At the B3LYP-D4/C-PCM level, the first intermediate in the aqueous cleavage of the Sn-O bond of Sn(OH)3-OZn(OH)(H2O)2 (a cluster model of an oxide of In, Ga, Zn or Sn, such as IGZO or ITO) by HF with H3O⁺ (3 further explicit waters, etchant at 1 mol/L, its parts already together, a path on which the metal first binds the new group; at this point: with the bond whole and a new group other than water on the metal) shows a ∠(new ligand–central atom–leaving group) of 89 °.